Compound & Space group & System & Theory & Remark & Result \\
\hline
tetragonal Hg2Zn2SeTe3 & P-4m2 & chlorine incorporated on the tellurium sublattice (ClTe) (next to 2 Hg and 2 Zn), 1 in every 12 substituted & LDA & doubtful: it includes the strain energy of another functional's geometry & substitution energy E_sub 0.0 eV \\
tetragonal WRu3CoSi5 & P4mm & iron incorporated on the ruthenium sublattice (FeRu) (next to 1 Co, 4 Ru, 8 Si and 1 W), 1 in every 12 substituted & GGA-PBEsol & - & DOS near E_F (about ±0.4 eV) 0.483 states/eV per atom \\
VNiGa & P-6m2 & (11-20) surface, 10.1 Å film & HSE03 & - & theoretical VBM–CBM gap 0.0 eV \\
monoclinic ScNiGa4 & P21/m & - & optB88-vdW & - & DOS near E_F (about ±0.4 eV) 0.315 states/eV per atom \\
K2NaCrH6 & Fm-3m & - & PBEsol+DMFT & - & max. long-lived d moment (PM state) 3.322 μB; maximum instantaneous local moment of a d shell 3.498 μB \\
orthorhombic Tb2Co2Al & Immm & (100) surface, thickness t = 8.1 Å & PET-OMat-S (machine-learned potential) & - & surface formation energy 1.2 J m-2 \\
rhombohedral Mo2Cr3Fe & R-3m & vanadium incorporated on the molybdenum sublattice, 1 in every 8 substituted & GGA-PBEsol & - & substitution energy E_sub -0.1 eV \\
rhombohedral Sc3Rh4Ga & R-3m & neutral gallium-on-scandium antisite (GaSc) (14-fold site), supercell of 32 atoms & HSE03 & - & DOS near E_F (about ±0.4 eV) 0.268 states/eV per atom \\
WZn6 & Fm-3m & - & HSE & doubtful & DOS near E_F (about ±0.4 eV) 0.413 states/eV per atom \\
tetragonal MgRh2Ni & I-4m2 & (100) surface, thickness t = 7.5 Å & OFR2 & - & DOS near E_F (about ±0.2 eV) 1.248 states/eV per atom \\
rhombohedral GeSi12C & R3m & gallium incorporated on the germanium sublattice (GaGe), 1 in every 4 substituted & r²SCAN+SOC & doubtful: it includes the strain energy of another functional's geometry & substitution energy E_sub 0.5 eV \\
tetragonal Y2Ni4AlGe3 & P-4m2 & - & r²SCAN+rVV10 & - & volume 16 Å^3/atom \\
HP2-silicon disulfide & - & - & HSE & - & theoretical largest energy gap near the Fermi level 3.720 eV; theoretical HOMO-LUMO gap 3.720 eV \\
tetragonal YIr4Ge6 & I-42m & (100) surface, thickness t = 9.9 Å & HISS & - & theoretical VBM–CBM gap 0.0 eV \\
orthorhombic Zn3SeTe2 & Pmm2 & bismuth incorporated on the tellurium sublattice (BiTe) (site 2 of 3), 1 in every 8 substituted & r²SCAN & - & substitution energy E_sub 2.1 eV \\
Pd8GaTe2 & P-1 & (100) surface, 8.1 Å film & r²SCAN+SOC & doubtful: the cells may differ in a second way, such as a distortion that only some of them made, so their differences needn't come from the stated change & workfunction 4.7 eV \\
Sr2Ir3AgSn4 & P-4m2 & Cu substituting for Ag, 1 in 4 & r²SCAN & - & substitution energy E_sub -0.1 eV \\
rhombohedral YMoW3Cu3O12 & R-3 & - & r²SCAN & - & mass density 8.488 g/cm³; mean distance to the closest neighbouring atom 2.010 angstrom; cell parameter a 10.62 angstrom; unit-cell parameter c 6.720 angstrom; avg. distance from W to its 6 NNs 1.971 angstrom; avg. distance from Mo to its 6 NNs 2.066 angstrom \\
tetragonal CaPtPdAl2 & P4/nmm & neutral platinum-on-aluminum antisite (PtAl) (4-fold site), 30-atom cell, chemical potentials of the pure elements & r²SCAN+SOC & doubtful: it includes the strain energy of another functional's geometry & energy of formation 1.0 eV \\
scheelite-type silver perrhenate & - & lead incorporated on the silver sublattice (PbAg), doped with 12.5% lead & r²SCAN & - & cell parameter a 5.359 angstrom; unit-cell parameter c 11.72 angstrom; average nearest-neighbor distance at the 8-coordinate dopant site 2.583 angstrom; relative change in volume per atom 1.204 % \\
trigonal KMnVF6 & P312 & - & GGA-PBEsol & - & magnetic moment per atom 0.8 μ_B/atom \\
La5Lu3Si8O28 & P1 & - & GGA-PBEsol & - & bulk modulus B_0 136 GPa \\
tetragonal Ba2Zn3Ga4Sn & P-4m2 & - & r²SCAN & - & cell parameter a 4.536 angstrom; unit-cell parameter c 11.13 angstrom \\
orthorhombic SiGe & Pnnm & (001) surface, film thickness: 7.9 Å, termination: H & GGA-PBEsol & - & surface formation energy with respect to the bulk and H2 molecules 0.256 J m-2 \\
orthorhombic Ga4AlN5 & Imm2 & oxygen incorporated on the nitrogen sublattice (ON) (next to 4 Ga), 1 in every 25 substituted & MACE-MPA-0+D3(BJ) (machine-learned potential) & - & substitution energy E_sub -2.0 eV \\
tetragonal BaAuIn2Si & I4mm & (100) surface, thickness t = 9.2 Å & r²SCAN & - & mean distance to the closest neighbouring atom 2.805 angstrom; film thickness measured between the outermost atomic centers 7.418 angstrom; shortest interatomic distance 2.448 angstrom \\
hexagonal ScAuAl & P-62c & silver incorporated on the gold sublattice (AgAu) (next to 6 Al and 3 Sc), 1 in every 12 substituted & HSEsol & doubtful: the cells may differ in a second way, such as a distortion that only some of them made, so their differences needn't come from the stated change & DOS near E_F (about ±0.4 eV) 0.205 states/eV per atom \\
orthorhombic Ir3Ni & Pmmm & (110) surface, thickness t = 8.7 Å & LDA & doubtful: it includes the strain energy of another functional's geometry & surface formation energy 3.2 J m-2 \\
tetragonal AuAl & P4/nmm & (110) surface, thickness t = 10.0 Å & rMS-RPBEl & - & DOS near E_F (about ±0.2 eV) 0.241 states/eV per atom \\
monoclinic Pt5Sn & C2/m & (100) surface, thickness t = 12.5 Å & HISS & - & workfunction 5.0 eV \\
WTi2SiC4 & Pm & neutral W vacancy (site 2 of 2), 32-atom cell & r²SCAN+SOC & - & DOS near E_F (about ±0.4 eV) 0.267 states/eV per atom \\
tetragonal ZrNiGe & P4/nmm & (001) surface, thickness t = 12.8 Å & r²SCAN & - & surface formation energy 1.5 J m-2 \\